Task: estimate the PBE0 result for a complex of a vacant Si site and a H interstitial defect in alpha-quartz SiO2 (P3221, no. 154) (remark: v_Si–H_i(-1) may not be converged; the host may rearrange around v_Si(-2)).
Answer: binding energy (positive if they attract) (v_Si(-2) + H_i(+1) → v_Si–H_i(-1)) 4.63 eV

Task: estimate the DFT-r2SCAN result for a complex of La at the Hf position and Sc at the Hf position in ferroelectric orthorhombic HfO2 (remark: the host may rearrange around La_Hf–Sc_Hf(0)).
Answer: binding energy (positive if they attract) (La_Hf(0) + Sc_Hf(0) → La_Hf–Sc_Hf(0)) 0.67 eV

Task: estimate the DFT-HSE06 result for a complex of a substitutional B dopant and a substitutional N dopant in diamond cubic Si.
Answer: binding energy (positive if they attract) (Fermi level at the valence band's top) 0.55 eV, binding energy (positive if they attract) (Fermi level at mid-gap) 0.45 eV, binding energy (positive if they attract) (Fermi level at the conduction band's bottom) -0.17 eV and binding energy (positive if they attract) (between neutral defects) 1.02 eV

Task: estimate the DFT-r2SCAN result for a complex of C at the O position and Ga at the In position in bixbyite In2O3.
Answer: binding energy (positive if they attract) (C_O(+2) + Ga_In(0) → C_O–Ga_In(+2)) 1.17 eV

Q: What does PBE0 give for an oxygen–scandium divacancy in C-type Sc2O3?
A: The binding energy (positive if they attract) (v_O(+2) + v_Sc(-3) → v_O–v_Sc(-1)) is 2.57 eV, the binding energy (positive if they attract) (v_O(+1) + v_Sc(-3) → v_O–v_Sc(-2)) is 1.35 eV and the binding energy (positive if they attract) (v_O(0) + v_Sc(-3) → v_O–v_Sc(-3)) is 0.14 eV.

Task: estimate the DFT-r2SCAN result for a complex of Sn at the Ga position and a F interstitial defect in wurtzite GaN (P63mc, no. 186) (remark: F_i can rearrange into a lower defect).
Answer: binding energy (positive if they attract) (Sn_Ga(+1) + F_i(0) → Sn_Ga–F_i(+1)) 0.33 eV and binding energy (positive if they attract) (Sn_Ga(+1) + F_i(-1) → Sn_Ga–F_i(0)) 0.81 eV

Task: estimate the DFT-HSE06 result for a complex of Si at the Zn position and a vacant Zn site in zincite (ZnO).
Answer: binding energy (positive if they attract) (Si_Zn(+2) + v_Zn(0) → Si_Zn–v_Zn(+2)) 0.85 eV, binding energy (positive if they attract) (Si_Zn(+2) + v_Zn(-1) → Si_Zn–v_Zn(+1)) 1.57 eV and binding energy (positive if they attract) (Si_Zn(+2) + v_Zn(-2) → Si_Zn–v_Zn(0)) 2.14 eV

Q: What does DFT-HSE06 give for a complex of Hf at the Ge position and N at the O position in α-quartz GeO2 (P3121, no. 152) (remark: the host may rearrange around Hf_Ge–N_O(+2); the host may rearrange around N_O(+2))?
A: The binding energy (positive if they attract) (Hf_Ge(0) + N_O(+2) → Hf_Ge–N_O(+2)) is 0.76 eV.

Q: What does DFT-HSE06 give for a complex of Hf at the Al position and Mg at the Al position in alpha-Al2O3 (R-3c, no. 167)?
A: The binding energy (positive if they attract) (Fermi level at the valence band's top) is -0.03 eV, the binding energy (positive if they attract) (Fermi level at mid-gap) is 0.57 eV and the binding energy (positive if they attract) (between neutral defects) is 6.66 eV.

Task: estimate the DFT-HSE06 result for Si on Hf's site next to a vacancy of Hf in HfSiO4 (I41/amd) (remark: the host may rearrange around Si_Hf–v_Hf(+2); the host may rearrange around v_Hf(+2)).
Answer: binding energy (positive if they attract) (Si_Hf(0) + v_Hf(+2) → Si_Hf–v_Hf(+2)) 1.90 eV

Task: estimate the DFT-r2SCAN result for a complex of Mg at the Hf position and a vacant O site in monoclinic ordered Hf0.5Zr0.5O2 (Pc, no. 7) (chemically ordered alloy) (remark: the host may rearrange around Mg_Hf–v_O(+2); a lower state of Mg_Hf–v_O(+2) may be missing; the host may rearrange around Mg_Hf(0)).
Answer: binding energy (positive if they attract) (Mg_Hf(0) + v_O(+2) → Mg_Hf–v_O(+2)) 1.37 eV

Task: estimate the DFT-r2SCAN result for a complex of Al at the Ga position and N at the O position in monoclinic InGaZnO4 (P2/m, no. 10) (chemically ordered alloy) (remark: the host may rearrange around N_O(+2)).
Answer: binding energy (positive if they attract) (Al_Ga(0) + N_O(+2) → Al_Ga–N_O(+2)) 0.34 eV